{"formula": "amorphous Ga-Zn mixed oxide with a molar Ga-to-Zn ratio of 2:1", "case": "O atom (bonded to 2 Ga and 1 Zn; 3.30 Å from the defect) at interstitial H (charge +1; as a hydroxyl; nearest metals Ga at 2.4 Å, Zn at 2.5 Å, Ga at 2.7 Å, Ga at 2.8 Å and Zn at 2.8 Å)", "xc": "r2SCAN", "remark": "such values missed their lab check; a learned potential made the glass", "¹⁷O NMR quadrupolar coupling parameter C_Q [MHz]": 5.89, "EFG asymmetry parameter η": 0.26}
{"formula": "amorphous phase of In-Ga-Zn-O with 4:2:3 cation stoichiometry", "case": "O atom (bonded to 1 In, 1 Ga and 2 Zn; 3.99 Å from the defect) at an O vacancy holding one H (charge -1; as H on metal; the missing O was bonded to 3 In and 1 Zn; nearest metals In at 2.2 Å, In at 2.2 Å, Zn at 2.3 Å, In at 2.3 Å and Ga at 3.2 Å)", "xc": "r2SCAN", "remark": "such values missed their lab check; a learned potential made the glass; it may ionize in a larger cell; metals trap two of the electrons, and in HSE06 such forms are almost never as stable as charge +1", "¹⁷O NMR quadrupolar coupling parameter C_Q [MHz]": 3.58, "EFG asymmetry parameter η": 0.33}
{"formula": "amorphous InGaZnO4", "case": "O atom (bonded to 1 In, 2 Ga and 1 Zn; 3.91 Å from the defect) at interstitial H (charge -1; as H on metal; nearest metals Ga at 1.9 Å, In at 1.9 Å, Ga at 3.2 Å, Ga at 3.2 Å and Ga at 3.4 Å)", "xc": "r2SCAN", "remark": "such values missed their lab check; a learned potential made the glass; usually not the lowest form at this charge; includes a lasting rearrangement of the glass", "¹⁷O NMR quadrupolar coupling parameter C_Q [MHz]": -2.19, "EFG asymmetry parameter η": 0.54}
{"formula": "amorphous phase of In-Ga-Zn-O with 2:1:1 cation stoichiometry", "case": "O atom (bonded to 2 In and 1 Ga; 3.77 Å from the defect) at interstitial H (charge -1; as a hydroxyl; nearest metals Ga at 2.4 Å, In at 2.5 Å, In at 2.6 Å, Zn at 2.7 Å and In at 3.0 Å)", "xc": "r2SCAN", "remark": "such values missed their lab check; a learned potential made the glass; it may ionize in a larger cell; metals trap two of the electrons, and in HSE06 such forms are almost never as stable as charge +1", "¹⁷O NMR quadrupolar coupling parameter C_Q [MHz]": 4.02, "EFG asymmetry parameter η": 0.58}
{"formula": "amorphous In-Ga mixed oxide with a molar In-to-Ga ratio of 3:1", "case": "O atom (bonded to 4 In; 2.35 Å from the defect) at interstitial H (charge -1; as H on metal; nearest metals In at 1.8 Å, In at 2.0 Å, Ga at 2.8 Å, In at 3.0 Å and Ga at 3.1 Å)", "xc": "HSE06 on r2SCAN geometries", "remark": "such values missed their lab check; a learned potential made the glass; usually not the lowest form at this charge; the sign means little, as η is near 1", "¹⁷O NMR quadrupolar coupling parameter C_Q [MHz]": 3.15}
{"formula": "amorphous phase of In-Ga-Zn-O with 1:1:2 cation stoichiometry", "case": "O atom (bonded to 2 In, 1 Ga and 1 Zn; 3.23 Å from the defect) at interstitial H (charge -1; as a hydroxyl; nearest metals Ga at 2.5 Å, In at 2.7 Å, Ga at 2.8 Å, In at 3.0 Å and Zn at 3.1 Å)", "xc": "HSE06 on r2SCAN geometries", "remark": "such values missed their lab check; a learned potential made the glass; the structure isn't a minimum in HSE06; metals trap two of the electrons, and in HSE06 such forms are almost never as stable as charge +1; includes a lasting rearrangement of the glass", "¹⁷O NMR quadrupolar coupling parameter C_Q [MHz]": 1.04}
{"formula": "amorphous phase of In-Ga-Zn-O with 2:1:2 cation stoichiometry", "case": "O atom (bonded to 1 In and 3 Zn; 2.92 Å from the defect) at an O vacancy (charge 0; the missing O was bonded to 1 In, 1 Ga and 1 Zn; nearest metals Zn at 1.7 Å, In at 1.8 Å, Ga at 2.4 Å, Zn at 2.9 Å and In at 3.2 Å)", "xc": "r2SCAN", "remark": "such values missed their lab check; a learned potential made the glass", "¹⁷O NMR quadrupolar coupling parameter C_Q [MHz]": -2.41, "EFG asymmetry parameter η": 0.54}
{"formula": "amorphous phase of In-Ga-Zn-O with 1:2:1 cation stoichiometry", "case": "O atom (bonded to 1 Ga and 3 Zn; 3.62 Å from the defect) at interstitial H (charge +1; as a hydroxyl; nearest metals Ga at 2.4 Å, Ga at 2.4 Å, Zn at 2.4 Å, Ga at 2.7 Å and Zn at 2.8 Å)", "xc": "HSE06 on r2SCAN geometries", "remark": "such values missed their lab check; a learned potential made the glass", "¹⁷O NMR quadrupolar coupling parameter C_Q [MHz]": -2.31}
{"formula": "amorphous In-Zn mixed oxide with a molar In-to-Zn ratio of 1:1", "case": "O atom (bonded to 2 In and 1 Zn; to 2 In and 2 Zn without the defect; 3.95 Å from the defect) at interstitial H (charge -1; as a hydroxyl; nearest metals In at 2.6 Å, In at 2.7 Å, In at 2.7 Å, Zn at 2.9 Å and Zn at 3.1 Å)", "xc": "HSE06 on r2SCAN geometries", "remark": "such values missed their lab check; a learned potential made the glass; metals trap two of the electrons, and in HSE06 such forms are almost never as stable as charge +1; includes a lasting rearrangement of the glass", "¹⁷O NMR quadrupolar coupling parameter C_Q [MHz]": 2.62}
{"formula": "amorphous phase of In-Ga-Zn-O with 1:1:4 cation stoichiometry", "case": "O atom (bonded to 1 Ga and 2 Zn; 3.57 Å from the defect) at interstitial H (charge -1; as a hydroxyl; nearest metals Zn at 2.4 Å, Zn at 2.6 Å, Zn at 2.6 Å, Ga at 2.7 Å and In at 2.7 Å)", "xc": "LAK on r2SCAN geometries", "remark": "such values missed their lab check; a learned potential made the glass; the structure isn't a minimum in HSE06; it may ionize in a larger cell; metals trap two of the electrons, and in HSE06 such forms are almost never as stable as charge +1", "¹⁷O NMR quadrupolar coupling parameter C_Q [MHz]": 4.64}
{"formula": "amorphous phase of In-Ga-Zn-O with 3:2:1 cation stoichiometry", "case": "O atom (bonded to 2 In, 1 Ga and 1 Zn; 2.81 Å from the defect) at an O vacancy holding two H (charge 0; as two H on metals; the missing O was bonded to 2 In and 1 Zn; nearest metals In at 2.0 Å, Zn at 2.3 Å, In at 2.4 Å, Ga at 2.8 Å and Ga at 3.4 Å)", "xc": "HSE06 on r2SCAN geometries", "remark": "such values missed their lab check; a learned potential made the glass", "¹⁷O NMR quadrupolar coupling parameter C_Q [MHz]": 1.89}
{"formula": "amorphous In-Ga-Zn oxide (In:Ga:Zn = 2:2:1)", "case": "O atom (bonded to 3 Ga; 2.38 Å from the defect) at interstitial H (charge +1; as a hydroxyl; nearest metals Ga at 2.3 Å, Zn at 2.6 Å, Ga at 2.9 Å, In at 3.1 Å and Ga at 3.2 Å)", "xc": "HSE06 on r2SCAN geometries", "remark": "such values missed their lab check; a learned potential made the glass; includes a lasting rearrangement of the glass", "¹⁷O NMR quadrupolar coupling parameter C_Q [MHz]": 4.66}
{"formula": "amorphous In-Ga-Zn oxide (In:Ga:Zn = 4:1:1)", "case": "O atom (bonded to 4 In; 3.00 Å from the defect) at interstitial H (charge -1; as a hydroxyl; nearest metals In at 2.5 Å, Zn at 2.6 Å, In at 2.7 Å, In at 2.7 Å and In at 3.0 Å)", "xc": "LAK on r2SCAN geometries", "remark": "such values missed their lab check; a learned potential made the glass; it may ionize in a larger cell; metals trap two of the electrons, and in HSE06 such forms are almost never as stable as charge +1", "¹⁷O NMR quadrupolar coupling parameter C_Q [MHz]": 2.90}
{"formula": "amorphous-phase Ga2O3", "case": "O atom (bonded to 3 Ga; 2.94 Å from the defect) at an O vacancy (charge 0; the missing O was bonded to 3 Ga; nearest metals Ga at 1.6 Å, Ga at 1.6 Å, Ga at 1.9 Å, Ga at 3.4 Å and Ga at 3.5 Å)", "xc": "r2SCAN", "remark": "such values missed their lab check; a learned potential made the glass; the sign means little, as η is near 1", "¹⁷O NMR quadrupolar coupling parameter C_Q [MHz]": 4.16, "EFG asymmetry parameter η": 0.91}
{"formula": "amorphous phase of In-Ga-Zn-O with 1:3:2 cation stoichiometry", "case": "O atom (bonded to 1 In, 1 Ga and 2 Zn; 2.60 Å from the defect) at an O vacancy holding two H (charge +2; as one H on metal and a hydroxyl; the missing O was bonded to 1 Ga and 3 Zn; nearest metals Ga at 1.7 Å, Zn at 2.1 Å, Zn at 2.2 Å, Zn at 2.7 Å and Ga at 3.0 Å)", "xc": "r2SCAN", "remark": "such values missed their lab check; a learned potential made the glass; includes a lasting rearrangement of the glass", "¹⁷O NMR quadrupolar coupling parameter C_Q [MHz]": -3.71, "EFG asymmetry parameter η": 0.86}